Calculated properties

## amorphous InGaZnO4 of low density (4.75 g/cm³), O atom (bonded to 2 In and 1 Zn; 3.92 Å from the defect) at an O vacancy holding two H (charge +2; as one H on metal and a hydroxyl; the missing O was bonded to 2 In and 1 Ga; nearest metals Ga at 1.7 Å, In at 2.0 Å, In at 2.4 Å, Ga at 3.3 Å and Zn at 3.8 Å)
HSE06 on r2SCAN geometries results
remark: such values missed their lab check; a learned potential made the glass
quadrupole coupling C_Q of ¹⁷O: 4.53 MHz